DFT results

wurtzite GaN (space group P6_3mc), gallium–nitrogen divacancy, charge +1, spin 1/2, about C1 symmetry, nucleus: Ga with 4 N at 1.93 to 1.95 Å, 1.93 Å from the atom with the most spin
functional: PBEsol on HSE06 geometries
⁶⁹Ga quadrupolar coupling constant C_Q: 7.28 MHz
net spin within the atom's Voronoi cell: 0.001 electrons

H2 adsorbed on Ru(0001), with a quarter layer of O in hcp hollows (2×2), coverage 0.99 per nm², intact
functional: r2SCAN+rVV10
remark: not checked against measurements; partly dissociated, with a bond stretched by over 18%
electronic adsorption energy ΔE_ads, exothermic negative: -0.70 eV

amorphous indium-zinc oxide (1:2 In:Zn), Zn atom (neighbours O at 1.94, 1.95 and 1.96 Å; H at 1.78 Å; nearest metal Zn at 3.12 Å; 1.78 Å from the defect) at an O vacancy holding two H (charge 0; as two H on metals; the missing O was bonded to 4 In; nearest metals In at 2.3 Å, In at 2.6 Å, In at 2.6 Å, In at 2.8 Å and Zn at 3.0 Å)
functional: r2SCAN ΔSCF
remark: not checked against measurements; a learned potential made the glass
Zn 2p binding energy relative to the average for zinc in the defect-free film: 0.11 eV

wurtzite ZnO, complex of a H interstitial defect and a H interstitial defect, charge 0, atom: Zn with 4 O at 1.94 to 2.02 Å, 2.0 Å from the defect
functional: HSE06 ΔSCF on r2SCAN geometries
remark: such values missed their lab check, which had only other elements
ΔBE(Zn 2p) vs. defect-free bulk: 0.14 eV

the gas-phase dissociative ionization e⁻ + CH2ClBr → CH2Br + Cl⁺ + 2 e⁻
functional: PBE0-D3(BJ)//ωB97X-D3(BJ)
thermochemical reaction threshold ΔE(0 K): 16.31 eV

porous OSG low-k dielectric (SiCOH) with Si:CH3 = 3:2 (represented by Si27C18O45H54), reaction Si-O + HF → Si-F + H-O of one molecule with one Si-O bond, one site selected for low final-state energy, d(Si–O) = 1.63 Å, ∠Si–O–Si = 138°, attacked Si with 3 O and 1 C neighbors, leaving O with 2 Si
functional: transition-state theory on r2SCAN+rVV10
remark: not checked against measurements; the glass is a bond-switching model; the highest of 2 saddles; no tunnelling or back reaction
log₁₀(k_0/s⁻¹) at 25 °C, with the zero-point term absorbed into the prefactor k_0: 12.9
decadic logarithm of the rate coefficient in s⁻¹ for a molecule in the site neighbouring the bond at 400 °C: 3.2
log10(r/s⁻¹) for the per-bond rate r at 400 °C and an equilibrium gas pressure of 1 bar: -0.8
log₁₀(k_0/s⁻¹) at 400 °C, with the zero-point term absorbed into the prefactor k_0: 12.2
decadic logarithm of the rate coefficient in s⁻¹ for a molecule in the site neighbouring the bond at 900 °C: 6.8
log10(r/s⁻¹) for the per-bond rate r at 900 °C and an equilibrium gas pressure of 1 bar: 1.9

the reaction NH2* → NH* + H* on Al-terminated Al3Ti(110)
functional: rev-vdW-DF2
remark: this method missed its lab check
E_TS − E_IS, with the adsorbed reactant as initial state: 0.87 eV

amorphous Ta2O5 with 4.7×10¹⁴ OH/cm², reaction [C4H9S]* + Ru(tmm)(CO)3 → [C4H9S]Ru(tmm)(CO)2* + CO (Ru(tmm)(CO)3 = tricarbonyl(trimethylenemethane)ruthenium) at a full inhibitor layer of butanethiol (bound by BuSH + OH* → C4H9S* + H2O; 3.1 per nm²), less one molecule per cell,, 1.27 nm² supercell, gas pressure 10 Pa
functional: transition-state theory on rev-vdW-DF2//r2SCAN+rVV10
remark: not checked against measurements; an unconfirmed saddle; one patch of a glass that a learned potential made; the slab has a lower form; with estimated vibrations
log10 of the surface reaction rate constant relative to the adsorbed state, k in s⁻¹, T = 250 °C: -6.8